PET-MAD-S 1.6+D3(BJ) (machine-learned potential) predicts that ordered In0.8Ga0.2P (space group No. 82) has a compression modulus of 69 GPa.